1. YRb3F6 in I4/mmm, tetragonal: r²SCAN calculated band gap 5.76 eV
2. AlGeTe in R-3m: r²SCAN+rVV10 volume 28.1 Å³/atom
3. InReZr2 in P4/mmm, tetragonal: r²SCAN net magnetic moment 0.00 μB/atom
4. Al2Zn3Te6 in R3, rhombohedral: r²SCAN shear modulus 21 GPa, Young's modulus 53 GPa